With rev-vdW-DF2//r²SCAN+rVV10, we obtain for the reaction O-[C3H9Si]* + Ru(EtCp)2 → O-Ru(EtCp)* + [C3H9Si]EtCp (Ru(EtCp)2 = bis(ethylcyclopentadienyl)ruthenium) at a full inhibitor layer of (dimethylamino)trimethylsilane (bound by SiMe3(NMe2) + H* → SiC3H9* + C2H7N; 2.0 per nm²), less one molecule per cell, on β-Si₃N₄(0001) surface terminated with 6.0 OH nm⁻² and 6.0 NH nm⁻² (surface cell area 1.50 nm²) (remark: not checked against measurements; from a constrained structure, not a true saddle; the slab has a lower form) a transition-state level, with the zero of energy at the separated reactants of 4.72 eV and a reaction barrier from the adsorbed state of 5.70 eV.
With DFT (PBEsol), we obtain for wurtzite GaN containing 8.33 at.% gadolinium relative to total cations ((0001) thin film under +3% biaxial strain, one quasirandom Ga₄₄Gd₄N₄₈ supercell, monodomain state) (remark: not checked against measurements) an e33 of 1.48 C/m2, an e31 of -0.23 C/m2, an e15 of -0.13 C/m2 and a piezoelectric stress constant e31,f of a clamped thin film of -0.70 C/m2.